r2SCAN and HSE06 gives trigonal IrO6PtSr in P312, #149 a strongest infrared line wavenumber of 526 cm-1, an IIR of the strongest band of 3560 km/mol, a sum of infrared (IR) band intensities of 7020 km/mol and an ωLO,max of 672 cm-1.